Calculated properties

AgInSn (space group Cm) / r²SCAN / Ag 4d partial density of states at the Fermi level per eV per Ag atom: 0.047 / In 5s partial density of states at the Fermi level per eV per In atom: 0.092 / In 5p partial density of states at the Fermi level per eV per In atom: 0.23 / Sn 5s partial density of states at the Fermi level per eV per Sn atom: 0.074 / Sn 5p partial density of states at the Fermi level per eV per Sn atom: 0.36
ScHfCo2 (space group P4/mmm) / r²SCAN / Sc 3d partial density of states at the Fermi level per eV per Sc atom: 0.26 / Hf 5d partial density of states at the Fermi level per eV per Hf atom: 0.43 / Co 3d partial density of states at the Fermi level per eV per Co atom: 0.16
Al₅CuPtSr (space group Imm2) / r²SCAN / Sr 4d partial density of states at the Fermi level per eV per Sr atom: 0.27 / Pt 5d partial density of states at the Fermi level per eV per Pt atom: 0.17 / Cu 3d partial density of states at the Fermi level per eV per Cu atom: 0.066 / Al 3p partial density of states at the Fermi level per eV per Al atom: 0.24
SrLaIn6 (space group Pmm2) / r²SCAN / Sr 4d partial density of states at the Fermi level per eV per Sr atom: 0.36 / La 5d partial density of states at the Fermi level per eV per La atom: 0.68 / La 4f partial density of states at the Fermi level per eV per La atom: 0.10 / In 5s partial density of states at the Fermi level per eV per In atom: 0.059 / In 5p partial density of states at the Fermi level per eV per In atom: 0.27
AuGa₄Ti₅ (space group P4/mmm) / r²SCAN / Ti 3d partial density of states at the Fermi level per eV per Ti atom: 1.00 / Au 5d partial density of states at the Fermi level per eV per Au atom: 0.12 / Ga 4s partial density of states at the Fermi level per eV per Ga atom: 0.012 / Ga 4p partial density of states at the Fermi level per eV per Ga atom: 0.13
Cu₇P (space group Fm3̄m) / r²SCAN / Cu 3d partial density of states at the Fermi level per eV per Cu atom: 0.084 / P 3p partial density of states at the Fermi level per eV per P atom: 0.35
Zr2Zn (space group I4/mmm) / r²SCAN / Zr 4d partial density of states at the Fermi level per eV per Zr atom: 1.02 / Zn 3d partial density of states at the Fermi level per eV per Zn atom: 0.019
Zr3FeAu (space group Fmmm) / r²SCAN / Zr 4d partial density of states at the Fermi level per eV per Zr atom: 1.02 / Fe 3d partial density of states at the Fermi level per eV per Fe atom: 0.53 / Au 5d partial density of states at the Fermi level per eV per Au atom: 0.13